First-principles data

Within DD-PBE0 on HSE06 geometries, carbon on the oxygen site (C_{O}) in α-quartz silicon(IV) oxide [P3_221, trigonal] (charge +1, spin 1/2, about C1 symmetry, nucleus: Si with 3 O at 1.61 to 1.64 Å and 1 C at 1.85 Å, 1.85 Å from the atom with the most spin) (remark: this charge is never the stable one) is found to have a net spin within the atom's Voronoi cell of 0.024 electrons.
t-BaTiO3(001) (space group P4mm) between TiN(001) electrodes in short circuit (17 cation planes thick, ending in TiO2, rock-salt TiN strained to fit the film, abrupt single-domain model) was studied in TASK on r2SCAN+rVV10 geometries (remark: the same calculation in HSE06 missed its lab check; the electrode is strained by up to 6.1%; carriers spilled into the film in r2SCAN+rVV10, so barriers and fields reflect a pinned band edge, not the interface), where its n-type SBH (polarization away from the interface) equals -0.04 eV, its φBn at the interface where P points from the film into the electrode equals -0.23 eV, its hole barrier height for polarization directed away from the interface equals 2.65 eV and its φBp at the interface where P points from the film into the electrode equals 2.84 eV.
a single N-for-O substitution in amorphous-phase InGaZnO4 (O site with Ga–O = 1.91 Å and In–O = 2.14, 2.26, 2.33 Å before defect formation) was studied in HSE06 (remark: a learned potential made the glass; not checked against measurements, and a related check on crystals missed; a single hole may be bound too weakly; one site in one model), where its correlation energy U equals 0.46 eV.
Within scalar-relativistic r2SCAN, the isolated neutral N–Se diatomic system (pair energy minus the sum of the isolated-atom energies, lowest state found) (remark: not checked against measurements) is found to have an E_int at R = 0.4 Å of 954.8 eV, an E_int at R = 0.45 Å of 682.9 eV, an E_int at R = 0.5 Å of 500.6 eV, an E_int at R = 0.6 Å of 286.5 eV, an E_int at R = 0.7 Å of 173.8 eV and an E_int at R = 0.8 Å of 106.4 eV.
the reaction Mo((CH3)3CN)2(N(CH3)2)2* → Mo((CH3)3CN)2(CH3NCH2)(N(CH3)2)* + H* on Mo(110) precovered with 9.1 H per nm² (1.75 nm² cell) was studied in RPBE//rev-vdW-DF2, where its apparent activation barrier, referenced to the gas-phase reactant equals 0.65 eV and its transition-state destabilisation relative to the clean surface, both energies referenced to the gas (positive = less stable) equals 0.61 eV.
interstitial molecular O2 in amorphous gallium zinc oxide (Ga:Zn = 1:1) (charge -2, as a peroxide ion, with O bonded to Ga at 1.95 Å, Zn at 2.24 Å, and O bonded to Ga at 1.98 Å, Zn at 2.13 Å) was studied in r2SCAN (remark: a learned potential made the glass), where its interatomic distance in the O–O bond equals 1.479 Å, its highest harmonic frequency from a partial Hessian of the defect atoms only equals 874 cm-1 and its average partial charge of that oxygen from Bader analysis equals -0.71 e.
Within HSE06 (partly with r2SCAN force constants) + T-matrix and Boltzmann transport, yttrium on the boron site (Y_{B}) in zinc-blende boron monophosphide (1×10²⁰ cm⁻³ neutral defects, Y displaced from the lattice site after relaxation) (remark: the same calculation in r2SCAN missed its lab check; may not be converged in the phonon mesh; from a small supercell, whose images affect the defect strongly) is found to have a phonon thermal conductivity kph at 300 K for a Casimir length of 20 nm of 24.4 W/m·K, a phonon thermal conductivity kph at 300 K for a Casimir length of 100 nm of 47.8 W/m·K and a phonon thermal conductivity kph at 300 K for a Casimir length of 1000 nm of 69.6 W/m·K.
In- and Ta-codoped o-Hf0.5Zr0.5O2 (Pca2₁), In at 3.12% and Ta at 3.12% of the cation sublattice (σ = 0, one Hf15Zr15InTaO64 SQS supercell, coherent polarization reversal with polar/spacer layer exchange) was studied in LDA (remark: the same calculation in r2SCAN+rVV10 missed its lab check; another path to the same state is lower; real films switch at far lower fields), where its Ec (intrinsic, max. path slope, forward) equals 19.4 MV/cm and its homogeneous-switching coercive field from the path's steepest slope, backward equals 19.4 MV/cm.